DFT results

crystal & space group & system & method & remark & result \\
\hline
C54 TiSi₂ & Fddd & point defect Mg_Ti, 25% Mg doping & r²SCAN & doubtful: the average over energy may be far from the value at the Fermi level itself, and can even change the other way & density of states within about 0.4 eV of the Fermi energy 0.338 states/eV per atom \\
BaCa₂Mg & C2/m & point defect Cs_Ba, 1 out of 8 & HSEsol & - & density of states within about 0.4 eV of the Fermi energy 0.912 states/eV per atom \\
CoNiCu2 & P-6m2 & Zn substituting for Co, 12.5% Zn & r²SCAN & - & density of states within about 0.4 eV of the Fermi energy 0.766 states/eV per atom; spin polarization around the Fermi energy -50.04 %; net magnetic moment of the simulation cell (spin only) 15.22 μB; maximum spin magnetic moment on a single atom 1.937 μB \\
Sc2SbSe & Pnma & - & HISS & - & density of states within about 0.4 eV of the Fermi energy 0.358 states/eV per atom \\